Computed values

Formula, Space group, Case, Theory, Remark, Result, expt.
SnMoCl4, P2/m, -, r²SCAN+rVV10, -, mean density of states in a window of roughly ±0.2 eV centred on E_F 0.149 states/eV per atom; spin polarization near E_F 9.85 %; maximum spin magnetic moment on a single atom 1.918 μ_B, -
Al3Cu, "P4/mmm, tetragonal", -, PBEsol, -, mean density of states in a window of roughly ±0.2 eV centred on E_F 0.297 states/eV per atom, -
Nb3Sb, "Pm-3n, cubic", uniaxial [001] strain of +0.8%, PBE, doubtful, mean density of states in a window of roughly ±0.2 eV centred on E_F 0.491 states/eV per atom, -
MoTaW2, "P2/m, monoclinic", +2.25% equibiaxial strain in (001), PBE, -, mean density of states in a window of roughly ±0.2 eV centred on E_F 0.409 states/eV per atom; average electron speed at the Fermi level 7.243 10⁵ m/s, -
ClLiNNb, "P-6m2, hexagonal", +1.6% equibiaxial strain in (0001), PBE+D3(BJ), -, mean density of states in a window of roughly ±0.2 eV centred on E_F 0.556 states/eV per atom; E(ε) − E(0) 6.981 meV/atom; direction-averaged in-plane stress σ_ip (positive for tension) 5.337 GPa, -
ordered SnS1.5Te0.5, "P3m1, trigonal", at the lattice parameters of Mo2S3Te, r²SCAN+rVV10, -, mean density of states in a window of roughly ±0.2 eV centred on E_F 0.248 states/eV per atom, -
TaNb3Se6, Pm, "+2% biaxial strain in the (001) plane, other dimensions held", GFN1-xTB (tight binding), -, mean density of states in a window of roughly ±0.2 eV centred on E_F 0.925 states/eV per atom; E(ε) − E(0) 6.798 meV/atom; direction-averaged in-plane stress σ_ip (positive for tension) 2.404 GPa, -
T′-phase CuO4Pr2, -, "under biaxial strain of +1% in the (001) plane, other dimensions fixed", PBE, -, mean density of states in a window of roughly ±0.2 eV centred on E_F 1.758 states/eV per atom; spin polarization near E_F 95.47 %; maximum spin magnetic moment on a single atom 1.719 μ_B; E(ε) − E(0) 2.945 meV/atom; direction-averaged in-plane stress σ_ip (positive for tension) 3.875 GPa, "unstrained CuO4Pr2 (I4/mmm): ordered moment = 0.4 μB (for Cu, neutron scattering)"